* Ru(0001)-(2×2) with 0.25 ML of O in hcp sites, surface Ru atom (bonded to H, O and 9 Ru, and to As of the adsorbate; 1.0 Å below the adsorbate-free surface's top heavy atom; one of 2 alike) beside reacted AsH3 (split into As (on Ru) and 3 × H (on Ru)), surface coverage 0.99 nm⁻²: PBEsol ΔSCF on r2SCAN+rVV10 geometries (remark: its lab check passed, but had no case like this; other products may be lower) Ru 3d5/2 core-level binding energy relative to E_F (calibrated against one experimental peak) 280.03 eV, Ru 3d5/2 chemical shift referenced to the substrate's own Ru 3d5/2 line 0.04 eV
* clean (110) surface of RuAl, surface Ru atom (bonded to H, 6 Al and 4 Ru, and to C of the adsorbate; level with the adsorbate-free surface's top heavy atom; one of 4 alike) beside intact adsorbed Ta(NMe2)5, surface coverage 1.00 nm⁻²: r2SCAN ΔSCF on r2SCAN+rVV10 geometries (remark: its lab check passed, but had no case like this; its calibration, in a metal, may not carry over; at best metastable, as a reacted form is lower) Ru 3d5/2 core-level binding energy relative to E_F (calibrated against one experimental peak) 278.63 eV